Task: estimate the MACE-MPA-0 (machine-learned potential) result for monoclinic Sr₂SiO₄ in P2₁/m.
Answer: arithmetic mean of the Voigt and Reuss shear moduli 21.50 GPa, modulus of elasticity (Hill average) 57.44 GPa, Poisson's ratio from the Hill-averaged bulk and shear moduli 0.336, polycrystalline longitudinal elastic wave velocity vl 4.612 km s⁻¹, transverse elastic wave velocity in the polycrystal 2.292 km s⁻¹ and Debye temperature from elastic constants 307.2 K

Q: What does PET-OMat-S (machine-learned potential) give for Mg3Zn2S3Se2 in R3m?
A: The arithmetic mean of the Voigt and Reuss shear moduli is 21.47 GPa, the modulus of elasticity (Hill average) is 56.99 GPa, the elastic constant C11 is 91.48 GPa, the elastic constant C12 is 40.83 GPa, the elastic constant C13 is 33.73 GPa and the elastic constant C33 is 94.63 GPa.